formula & space group & case & functional & remark & calculated band gap [eV] & measured \\
\hline
trigonal SnLiCsCl6 & P312, No. 149 & - & DFT (PBEsol) & - & 3.0 & - \\
monoclinic strontium metavanadate & C2/m, No. 12 & - & hybrid DFT (HSE06) & - & 3.8 & - \\
NbAu4Ag & P4/mmm & (110) surface, 4.1 Å film & r²SCAN+SOC & - & 0.0 & - \\
orthorhombic PdYAs & Pnma, No. 62 & - & hybrid DFT (HSE06) & - & 0.0 & - \\
CaZn2AlSi & - & (100) film, about 12 Å thick ({100} on the underlying tetragonal axes) & HSEsol+SOC & - & 0.0 & - \\
hexagonal Al5Si & P-62m, No. 189 & - & hybrid DFT (HSE06) & - & 0.0 & - \\
NiCo2Ta & - & slab model of the (100) surface, about 9 Å thick, with Cu for the outermost Co & HISS & - & 0.0 & - \\
MgF2 & - & (110) film, about 10 Å thick, with Br for the outermost F & GW (G0W0@PBEsol) & - & 4.5 & - \\
tetragonal LaSb2O4Br & P4/mmm, No. 123 & - & DFT (PBEsol) & - & 0.4 & - \\
tetragonal VHfTi8Ge6 & I-42m, No. 121 & - & DFT (PBEsol) & - & 0.0 & - \\
Ag5Zr3 & - & slab model of the (110) surface, about 7 Å thick, with Mg for the outermost Ag & optB88-vdW & - & 0.0 & - \\
CaSn2S5 & Pmmn & sheet, 1 layer & HSE06+D3(BJ) & - & 2.4 & - \\
tetragonal Pd2Pt3 & I4/mmm, No. 139 & - & DFT (r2SCAN) & - & 0.0 & - \\
La3PSe2 & Immm & (001) surface, 19.2 Å film & HSEsol & - & 0.0 & - \\
SnGePb3Si3 & Cm & - & WC & - & 0.0 & - \\
Be2SnSiSb4 & I-4 & - & hybrid DFT (HSE06) & - & 0.5 & - \\
orthorhombic CrW & Imma, No. 74 & (001)-oriented surface, 12.8 Å film & DFT (PBEsol) & - & 0.0 & - \\
rhombohedral Al2In3N4As & R3m, No. 160 & (11-20)-oriented surface, 5.3 Å film & hybrid DFT (HSE06) & - & 1.0 & - \\
YSc2PtGa3Ge2 & Amm2 & (010) surface, 17.8 Å film & hybrid DFT (HSE06) & - & 0.0 & - \\
rhombohedral GaZn3La4 & R-3m, No. 166 & (11-20)-oriented surface, 7.8 Å film & hybrid DFT (HSE06) & - & 0.0 & - \\
orthorhombic Ag2Pd5Nb & Fmmm, No. 69 & - & DFT-LDA & - & 0.0 & - \\
Cd5SSe3Te & R3m & - & HSE12s & - & 0.8 & - \\
CuBi & Pmma & - & HSE06+D3(BJ) & - & 0.0 & CuBi (NiAs type, P63/mmc): band gap 0 eV (a metal, no gap) \\
tetragonal Zn2IrMg & I4/mmm, No. 139 & - & DFT-LDA & - & 0.0 & - \\
tetragonal GaZn3Ba & I4mm, No. 107 & - & HSE12s & - & 0.0 & - \\
orthorhombic AlB2PAs2 & Imm2, No. 44 & (100)-oriented surface, 3.5 Å film & hybrid DFT (HSE06) & - & 2.3 & - \\
orthorhombic Pb5S4Te & Immm, No. 71 & - & N12-SX & - & 0.8 & - \\
BaIr2BAs & I4mm & (100) surface, 7.9 Å film & hybrid DFT (HSE06) & - & 0.0 & - \\
monoclinic PbPd3Mg2 & C2/m, No. 12 & - & SG4 & - & 0.0 & - \\
MgI2 & P3m1 & sheet, 4 layers & evGW0@r²SCAN & - & 5.9 & - \\
MoTlOI4 & C2 & - & optB86b-vdW+U & not the ground state & 0.6 & - \\
tetragonal Ni4PdPt3 & P4mm, No. 99 & (110)-oriented surface, 9.5 Å film & hybrid DFT (HSE06) & - & 0.0 & - \\